La2GeP (Cmcm); Boltzmann equation in r2SCAN (remark: without scattering by electrons; metallic, and in good metals electrons carry most of the heat; the lattice part leaves out scattering by electrons, so may be too high); κL anisotropy (max/min) at 300 K from the r²SCAN phonon BTE: 2.85; lattice contribution to the thermal conductivity along the least conducting axis at 300 K, calculated by solving the BTE with the r²SCAN functional: 2.37 W/m-K; avg. lattice thermal conductivity (LTC) at 300 K with the r2SCAN meta-GGA: 4.69 W/m-K
TlDy3Te2 (Immm); Boltzmann equation in r2SCAN (remark: without scattering by electrons; metallic, and in good metals electrons carry most of the heat; the lattice part leaves out scattering by electrons, so may be too high); κL anisotropy (max/min) at 300 K from the r²SCAN phonon BTE: 1.90; lattice thermal conductivity along the least conductive direction at 300 K (r2SCAN): 7.76 W/m-K; average lattice thermal conductivity at 300 K from the Boltzmann transport equation with r2SCAN: 10.33 W/m-K